Calculated properties

trigonal Sr3Ga3Ge2TaO14 (P321), Pb_Ga, 1-in-6 replacement by HSE06 (remark: doubtful: it includes the strain energy of another functional's geometry) -> substitution energy 4.27 eV
open-framework silicon (Si24) (Cmcm), Re_Si (site 2 of 3), 1-in-36 replacement by MS-B86bl (remark: doubtful: it includes the strain energy of another functional's geometry) -> substitution energy 3.76 eV
tetragonal InNi5P (P4/mmm), Ag_Ni (12-fold site), 1-in-20 replacement by SOGGA -> substitution energy 0.77 eV
monoclinic AlCuSSe (Cc), P_S, 1-in-10 replacement by PBEsol -> substitution energy 1.71 eV
cubic yttrium hexaboride (Pm-3m), vanadium dopant on an Y site, 1-in-8 replacement by r2SCAN -> substitution energy 3.59 eV
tetragonal cadmium indate (I4_1/amd), Cr_Cd, 1-in-4 replacement by r2SCAN+rVV10 (remark: doubtful: the run may have ended in a false, metastable or unconverged electronic or spin state) -> substitution energy 0.08 eV
tetragonal SnAg2Au (I-4m2), Cu_Au, 1-in-8 replacement by HSE06 -> substitution energy 0.40 eV
tetragonal tricalcium aluminate (I4/mmm), P_O (next to 1 Al), 1-in-30 replacement by PBEsol -> substitution energy 7.21 eV
tetragonal Ga3BP4 (P-4m2), Zn_Ga (site 2 of 2), 1-in-12 replacement by SevenNet-l3i5 (machine-learned potential) -> substitution energy 0.28 eV
orthorhombic In7NP3As3 (Imm2), Ti_In (site 7 of 7), 1-in-14 replacement by MACE-MPA-0 (machine-learned potential) -> substitution energy -0.28 eV
trigonal Zn5MgS4Se2 (P3m1), Sb_Se (next to 3 Mg and 1 Zn), 1-in-6 replacement by vdW-DF2 (remark: doubtful: it includes the strain energy of another functional's geometry) -> substitution energy 3.32 eV
rhombohedral HgMgO2 (R-3m), Ca_Mg, 1-in-13 replacement by HSE06 -> substitution energy -0.62 eV
orthorhombic TaLu2LaO7 (Cmcm), Nb_Ta, 1-in-4 replacement by HSE06 (remark: doubtful: it includes the strain energy of another functional's geometry) -> substitution energy 0.79 eV
orthorhombic AuLaSTe (Pbcm), I_S, 1-in-8 replacement by HSE06 (remark: doubtful: it includes the strain energy of another functional's geometry) -> substitution energy 1.69 eV
α-PbO2-type germanium dioxide (Pbcn), P_Ge, 1-in-8 replacement by GAM (remark: doubtful: it includes the strain energy of another functional's geometry) -> substitution energy 1.49 eV
ReAgF6 (R-3), Mn substituting for Re, 1 in 4 by PBEsol -> substitution energy -1.13 eV
hexagonal-diamond germanium, Co_Ge, 1-in-48 replacement by PBEsol (remark: doubtful) -> substitution energy 1.31 eV
cubic barium zirconate (Pm-3m), Pd_Zr, 1-in-8 replacement by OFR2 (remark: doubtful: it includes the strain energy of another functional's geometry) -> substitution energy 9.17 eV
tetragonal CuIr4La2P3 (P-4m2), Sb_P (5-fold site), 1-in-9 replacement by r2SCAN-L (remark: doubtful: it includes the strain energy of another functional's geometry) -> substitution energy 0.97 eV
Hf2PtS6 (P-3m1), P substituting for S (site 3 of 3), 1 in 24 by optPBE-vdW -> substitution energy 2.76 eV
Zr2PdNi3Al2 (P3m1), Sn substituting for Al (next to 3 Ni and 3 Pd), 1 in 8 by PBEsol -> substitution energy 0.40 eV
tetragonal V5TiSb2 (P-4m2), In_Sb, 1-in-8 replacement by PBEsol -> substitution energy 1.57 eV
orthorhombic dicobalt silicide, Au_Si, 1-in-8 replacement by SOGGA (remark: doubtful: it includes the strain energy of another functional's geometry) -> substitution energy 4.07 eV
tetragonal NiNb2 (I4/mcm), Mo_Nb, 1-in-16 replacement by r2SCAN+rVV10 -> substitution energy 0.36 eV